## aqueous CH4N5⁺, singlet, protonated at ring N ×2; ligand, in any protonation state: 5-aminotetrazolate
B3LYP-D4/C-PCM with no outer waters results
N–H bond length of the H with the most positive partial charge: 1.023 Å
zero-point energy: 201.0 kJ/mol

## Zn substituting for Al at the Σ5 (310)[001] symmetric tilt grain boundary in CsCl-type RuAl, 3.55 solute atoms per nm²
r2SCAN meta-GGA results
smallest distance between an zinc atom and any ruthenium atom: 2.54 Å
smallest distance between an zinc atom and any aluminum atom: 2.56 Å
closest Zn-Zn approach: 2.98 Å
Bader-analysis charge state of the zinc solute (negative = electrons gained): 0.10 e
expansion normal to the boundary relative to the clean boundary: -0.01 Å

## BeTe (F-43m), laterally shifted antiphase boundary on (110), after in-plane rigid-body translation from the ideal configuration
r2SCAN meta-GGA results
expansion normal to the fault plane: 0.306 Å

## hydroxylated β-Ga$_{2}$O$_{3}$(010) slab with terminal and bridging OH densities of 5.8 and 5.8 nm⁻², respectively, plus 0.7 adsorbed HCl per nm², 1.37 nm² surface cell
HSE06//r2SCAN+rVV10 results
VBM of the upper half of the slab vs. vacuum: -8.06 eV
LUMO level of the upper half of the slab relative to vacuum: -3.34 eV

## the reaction SiF2I* → SiFI* + F* on Co/Si-terminated CoSi(100)
harmonic transition-state theory on optB88-vdW//rev-vdW-DF2 results
remark: the same calculation in rev-vdW-DF2 missed its lab check on barriers; no saddle was found on the path
log10(k$_{1}$/s⁻¹), forward step, T = 200 °C: 6.8
log10(k$_{1}$/s⁻¹), forward step, T = 300 °C: 7.9
log10(k$_{1}$/s⁻¹), forward step, T = 400 °C: 8.8
common logarithm of the rate constant of the back reaction in s⁻¹ per site, at 300 °C and unit coverages: 13.1

## bare β-Si3N4(0001), N atom (in C9H24HfN3; bonded to 2 C and Hf, and to Si of the surface; N-C 1.50 to 1.51 Å, N-Hf 2.21 Å, N-surface Si 1.96 Å) of the adsorbed product of the step Hf(NEtMe)4 → Hf(NEtMe)3* + NEtMe*, coverage 0.67 per nm²
r2SCAN ΔSCF on r2SCAN+rVV10 geometries results
remark: not checked against measurements; the surface is metastable, as it has a lower form; the product may have lower forms
ΔBE(N 1s) relative to N bonded to 2 C and 1 Hf in Hf(NEtMe)4(g): 3.07 eV
ΔBE_initial-state(N 1s) vs. N bonded to 2 C and Hf in Hf(NEtMe)4(g): 4.10 eV
ΔBE_final-state(N 1s) relative to N bonded to 2 C and Hf in TEMAHf(g): -1.03 eV

## polar orthorhombic (space group No. 29) Hf$_{0.5}$Zr$_{0.5}$O$_{2}$ with Ge on 6.25% of cation sites and uncompensated V_O on 1.56% of the O sublattice, fully relaxed, one Hf$_{15}$Zr$_{15}$Ge$_{2}$O$_{63}$ special quasirandom structure (SQS), single-domain, x_1 along the long axis and x_3 along P, with P referenced to fluorite
r2SCAN+rVV10 results
clamped-ion piezoelectric coefficient e33: 0.61 C/m2
e33^int: -2.27 C/m2
clamped-ion C33: 431 GPa

## glassy Si$_{2}$N$_{2}$O, reaction Si-N + H2 → Si-H + H-N of one molecule with one Si-N bond, a single 1.69 Å bond taken as typical, Si under attack has 1 Si–O and 3 Si–N bonds, leaving N bridges 3 Si with angles of 90° and 156° to the attacked bond
r2SCAN+rVV10 results
remark: this method missed its lab check on reaction energies; a learned potential made the glass; the attacked bond doesn't fully break
energy change on reaction, starting from the free gas and the gas-free glass (negative when favoured): 2.13 eV